First-principles data

monoclinic Y8OsSi7O28 [Cm, #8] by r2SCAN0 => formation energy from the elements -3.38 eV atom⁻¹
tetragonal Sc3Ru2Zn [P4/mmm, #123] by revTPSS => ρ_calc 6.63 g/cm3, electronic density of states at the Fermi level N(E_F) 0.66 per eV per atom
cubic Ce3TlO [Pm-3m, #221], (2 1 1)-oriented surface by r2SCAN+rVV10 => γ_surf 1.22 J/m^2
cubic mercury indium sulfide [Fd-3m, #227] by r2SCAN+rVV10 => minimum anti-site pair energy 0.79 eV
tetragonal Hf24ZrSi7O64 [P-42m, #111] by HSE06 hybrid DFT => calculated electronic band gap E_g with SOC included 6.26 eV
calcium metagermanate wollastonite by HSE06 hybrid DFT => calculated band gap 5.37 eV
trigonal Ni25Si9 [P-3, #147], (10-13)-oriented surface, ISPIN = 1 by r2SCAN meta-GGA => γ_surf 2.31 J/m^2
tetragonal Ba2HfS4 [I4/mmm, #139] by r2SCAN+rVV10 => volume 27.2 Å3/atom
hexagonal Na3Ca3AlSb4 [P63mc, #186] by HSE06+D3 => formation energy from the elements -0.85 eV atom⁻¹
CaSiO3 [P212121] by r2SCAN meta-GGA => K_0 45 GPa [experiment: CaSiO3 (perovskite, Pm-3m): bulk modulus = 246 GPa (third-order Birch-Murnaghan fit, X-ray diffraction compression)]
pyrochlore Tb2Zr2O7 by r2SCAN meta-GGA => ρ_calc 7.00 g/cm3, ΔE vs. competing phases 41 meV atom⁻¹
cubic Mg16TiAl12 [I-43m, #217], interstitial hydrogen by r2SCAN meta-GGA => single-atom hydrogen binding energy in the host -0.22 eV, volume change on inserting one H atom 4.3 Å3, change in total magnetization of the cell upon insertion of one H atom 0.02 μB
orthorhombic Sm3Co2Ge3 [Cmcm, #63] by r2SCAN meta-GGA => formation energy from the elements -0.69 eV atom⁻¹
h-boron nitride [P63/mmc, #194], carbon-on-nitrogen substitution by the study of a defect in DD-RSH-CAM (with r2SCAN+rVV10's lattice and size correction) => DD-RSH-CAM donor transition level below the conduction band minimum 6.14 eV, DD-RSH-CAM acceptor ionisation energy of the defect, measured from the valence band edge 3.26 eV, depth of the deepest CTL from the closest band edge (DD-RSH-CAM functional) 3.26 eV
monoclinic Sr2BiRuO6 [C2/m, #12] by r2SCAN+rVV10 => shear modulus of elasticity 38 GPa, Young's modulus E 105 GPa
NASICON-type calcium zirconium phosphate by r2SCAN+rVV10 => formation energy from the elements -3.04 eV atom⁻¹
trigonal Ge2As2Se5 [P-3m1, #164], mercury-on-arsenic substitution by the study of a defect (r2SCAN+rVV10, against HSE06's band edges) => defect formation enthalpy at mid-gap E_F under the growth conditions most favourable to the defect -0.71 eV, defect formation energy at mid-gap on the lowest-energy site under the most favorable growth conditions -0.71 eV
O3-NaScO2 by r2SCAN meta-GGA => ρ_calc 3.56 g/cm3, cohesive energy (E_coh) 5.81 eV atom⁻¹
monoclinic PbSi23Se48 [C2, #5], gap: HSE06, wavelength: 589, thickness: 500 by r2SCAN with independent particles and HSE06's gap, where absorption reaches 1 per μm (remark: by direct transitions alone, 0.24 eV above the indirect gap) => absorption onset (α = 1 μm⁻¹) 1.76 eV
tetragonal TaGeAs [P4/nmm, #129] by r2SCAN+rVV10 => formation energy from the elements -0.42 eV atom⁻¹
orthorhombic Ce3FeC3 [Cmcm, #63], (0 0 1)-oriented surface by r2SCAN meta-GGA => work function Φ 2.72 eV
Gd2Ru2In [P4/mbm] by r2SCAN meta-GGA => volume 21.6 Å3/atom
tetragonal BeGeAs2 [I-42d, #122] by HSE06+D3 => formation energy from the elements -0.22 eV atom⁻¹
cubic Rb6Na4Tl12Pb [Im-3, #204] by r2SCAN+rVV10 => formation energy from the elements -0.20 eV atom⁻¹